Computed values

## CaInVF6 (P312), neutral Xe interstitial, 27-atom cell, from the pure elements
MS-PBEl results
remark: doubtful: it includes the strain energy of another functional's geometry
E_f: 1.4 eV

## Sn4S3Se4Te (Pm), neutral Sn vacancy (next to 4 S and 2 Se), 24-atom cell, from the pure elements
r2SCAN-L results
remark: doubtful: it includes the strain energy of another functional's geometry
E_f: 4.1 eV

## monoclinic Zr₂TiN₂ (C2/m), neutral Ti-on-Zr antisite defect (Ti_{Zr}) (4-fold site), 30-atom supercell, referenced to the pure elements
LDA results
remark: doubtful: it includes the strain energy of another functional's geometry
E_f: 0.5 eV

## rhombohedral Zr₃CN (R3m), neutral vacancy on the C sublattice (V_{C}), 35-atom supercell, referenced to the pure elements
r2SCAN results
E_f: 2.7 eV

## orthorhombic Pt₅AgZn₆ (Cmmm), neutral vacancy on the Pt sublattice (V_{Pt}) (site 3 of 3), 36-atom supercell, referenced to the pure elements
rev-vdW-DF2 results
remark: doubtful: it includes the strain energy of another functional's geometry
E_f: 1.3 eV

## monoclinic Ti₁₀AuSb₅ (C2), neutral vacancy on the Sb sublattice (V_{Sb}) (next to 2 Au and 8 Ti), 32-atom supercell, referenced to the pure elements
r2SCAN+SOC results
remark: doubtful: it includes the strain energy of another functional's geometry
E_f: 3.1 eV

## rhombohedral AsP₃ (R3), neutral interstitial H (Hᵢ), 36-atom simulation cell, As-rich chemical potentials
r2SCAN results
E_f: 1.0 eV

## monoclinic Sc₄BiTe₂Se (P2/m), neutral Bi-on-Sc antisite defect (Bi_{Sc}) (next to 2 Bi, 1 Se and 3 Te), 32-atom supercell, referenced to the pure elements
r2SCAN results
E_f: 3.4 eV

## trigonal Zr₃Co₂In₃ (P31m), neutral Zr-on-Co antisite defect (Zr_{Co}), 24-atom supercell, referenced to the pure elements
GAM results
remark: doubtful: it includes the strain energy of another functional's geometry
E_f: 2.6 eV

## orthorhombic HfAgZn₁₄ (Amm2), neutral vacancy on the Zn sublattice (V_{Zn}) (next to 12 Zn), 32-atom supercell, referenced to the pure elements
optB88-vdW results
remark: doubtful: it includes the strain energy of another functional's geometry
E_f: 0.7 eV

## orthorhombic La₂PdCu₃ (Fmmm), neutral Pd-on-La antisite defect (Pd_{La}) (next to 8 Cu and 4 Pd), 36-atom supercell, referenced to the pure elements
PET-OMat-S (machine-learned potential) results
E_f: 1.9 eV

## Y6RuRh5 (Cmmm), neutral Y-on-Rh antisite (site 1 of 3), 36-atom cell, from the pure elements
SevenNet-l3i5 (machine-learned potential) results
E_f: 2.6 eV

## tetragonal ScAuIn₅ (P4/mmm), neutral Sc-on-In antisite defect (Sc_{In}) (12-fold site), 28-atom supercell, referenced to the pure elements
mBEEF results
remark: doubtful: it includes the strain energy of another functional's geometry
E_f: -1.2 eV

## LaAl2Si2 (P-3m1), neutral Si vacancy, 45-atom cell, from the pure elements
r2SCAN results
remark: doubtful
E_f: 2.2 eV

## monoclinic Ga₄AlAs₅ (Cm), neutral As-on-Ga antisite defect (As_{Ga}) (site 4 of 4), 30-atom supercell, referenced to the pure elements
r2SCAN results
E_f: 2.4 eV

## trigonal Ba₃MgTaNbO₉ (P3m1), neutral vacancy on the Ba sublattice (V_{Ba}) (site 1 of 3), 30-atom supercell, referenced to the pure elements
r2SCAN+D3(BJ) results
E_f: 10.3 eV

## ZrSn3S7Se (Pm), neutral S vacancy (site 6 of 7), 36-atom cell, from the pure elements
r2SCAN results
remark: doubtful: it includes the strain energy of another functional's geometry
E_f: 1.8 eV

## hexagonal Ca₅Mg (P6̄m2), neutral interstitial H (Hᵢ), 24-atom simulation cell, Mg-rich chemical potentials
r2SCAN results
E_f: -1.0 eV

## Ir5Co3 (Cmmm), neutral Co-on-Ir antisite (site 1 of 3), 32-atom cell, Ir-rich
MACE-MPA-0 (machine-learned potential) results
E_f: 0.0 eV

## monoclinic CaPd₆In₆ (C2/m), neutral Pd-on-In antisite defect (Pd_{In}) (14-fold site), 26-atom supercell, referenced to the pure elements
WC results
remark: doubtful: it includes the strain energy of another functional's geometry
E_f: 0.6 eV

## orthorhombic Al₈P₇As (Amm2), neutral vacancy on the P sublattice (V_{P}) (site 2 of 5), 32-atom supercell, referenced to the pure elements
PBEsol results
E_f: 4.1 eV

## trigonal Sc₃Cu₄Sn₂ (P31m), neutral vacancy on the Sc sublattice (V_{Sc}), 27-atom supercell, referenced to the pure elements
PET-OMAD-S (machine-learned potential) results
E_f: 2.4 eV

## tetragonal CdHgZn₂S₄ (P4̄2m), neutral Hg-on-Zn antisite defect (Hg_{Zn}), 32-atom supercell, referenced to the pure elements
HSE06 results
remark: doubtful: it includes the strain energy of another functional's geometry
E_f: 1.5 eV

## InAuCuBi (P3m1), neutral In-on-Bi antisite, 36-atom cell, from the pure elements
r2SCAN results
E_f: -0.4 eV